DFT results

At the LDA level, YZnGa (P-6m2) shows a magnetic moment per atom of 0.0 μ_B/atom. According to r2SCAN, Y2Pt2Pb (P4/mbm) has a hyperbolic bandwidth of 0.00 eV, a metric chroma (C*) of 5, a lightness L* of 80, a color coordinate a* of -3, a color coordinate b* of 3 and a lowest plasma energy ħω_p over all polarisations of 4.00 eV. According to HSE06, LiCuHfSe2S (Cmcm) has a theoretical band gap of 1.3 eV. According to r2SCAN, Sr5Mg6Hg4P10 (C2/m) has an E_f of -0.9 eV per atom. At the r2SCAN level, tristrontium tungstate (P21/c) shows a static dielectric constant of 20. At the r2SCAN+rVV10 with independent particles and HSE06's gap, where absorption reaches 1 per μm level, HgCd2Br6 (P-31m) (remark: by direct transitions alone, 0.40 eV above the indirect gap) shows a threshold energy hν for an absorption coefficient of 1 per micron of 3.54 eV. At the r2SCAN level, KTl3 (P63/mmc) shows an E_f of -0.1 eV per atom. According to r2SCAN+rVV10, Te3O5F2 (P21) has a volume per atom of 14 Å³ per atom. At the HSE06 level, TlSbPo2 (R-3m) shows a theoretical band gap of 0.0 eV. At the r2SCAN level, MoP3 (P21/m) shows a volume per atom of 16 Å³ per atom. According to r2SCAN+rVV10, Li5Al6H2F2 (R-3m) has a calculated density of 2.23 g/cm^3, a formation energy with respect to competing phases of 41 meV atom⁻¹, a crystal binding energy relative to isolated atoms of 3.43 eV per atom and a N(EF) of 0.15 per eV per atom. At the r2SCAN level, SrGe2O (R3m) shows a volume per atom of 21 Å³ per atom. At the r2SCAN level, Li4(BH4)Cl3 (Cmc21) shows a calculated density of 1.44 g/cm^3, a formation energy with respect to competing phases of 8 meV atom⁻¹ and a crystal binding energy relative to isolated atoms of 3.36 eV per atom. According to r2SCAN+rVV10, Na2Be3Al2F14 (P-1) has a calculated density of 2.36 g/cm^3, a formation energy with respect to competing phases of 21 meV atom⁻¹ and a crystal binding energy relative to isolated atoms of 5.18 eV per atom. According to HSE06, NaNb2O4Br3 (Cmm2) has a theoretical band gap of 1.6 eV. According to r2SCAN, Ba4Ti5P2O9 (P4/mmm) has a calculated density of 5.49 g/cm^3, a formation energy with respect to competing phases of 22 meV atom⁻¹, a crystal binding energy relative to isolated atoms of 6.05 eV per atom and a N(EF) of 0.23 per eV per atom. According to HSE06, KPH2Se2 (C2/c) has a theoretical band gap of 3.5 eV. At the DD-r2SCANH with spin-orbit coupling level, NaLaTa2O7 (I-4m2) shows a bandgap difference (lowest direct − fundamental, DD-r2SCANH) of 0.20 eV. According to PBEsol, TaBe2B3 (P3m1) has an E_f of -0.1 eV per atom. According to an optimally tuned hybrid with spin-orbit coupling, RbKTeSe2 (Cm) has a theoretical band gap of 1.9 eV. At the HSE06 level, praseodymium scandate (Pnma) (remark: 4f levels left out) shows a theoretical band gap of 6.1 eV. Experimentally, it has a band gap of 4.74 eV. At the r2SCAN+rVV10 level, thallium indium diselenide (P2/m) shows a calculated density of 7.46 g/cm^3 and a crystal binding energy relative to isolated atoms of 3.23 eV per atom. Experimentally, TlInSe2 (tetragonal, I4/mcm) has a density of 7.18 g/cm³ (single crystal, 293 K). At the r2SCAN+U level, manganese orthoborate (Pnnm) shows an electron DOS mass of 0.48 m_0, a closest approach in energy of the next band to the lowest conduction band in the vicinity of the CBM of 0.88 eV, a lightest principal electron mass of 0.40 m_0, an effective electron mass mn* in the direction of largest mass of 0.54 m_0, an energy separation to the next conduction band at the CBM of 0.97 eV and a valence-band DOS effective mass of 12.08 m_0. At the r2SCAN+rVV10 level, Y5C2I8 (C2/m) shows an E_f of -1.4 eV per atom.